Computed values

compound & space group & case & functional & computed band gap [eV] \\
\hline
Co2Pd3Si10 & I4/mmm & on the lattice of Co2Ni3Si10 & PBEsol & 0.00 \\
AlSbO$_4$ (aluminum antimonate) & #152 & +3% biaxial strain in the (0001) plane & PBE & 2.66 \\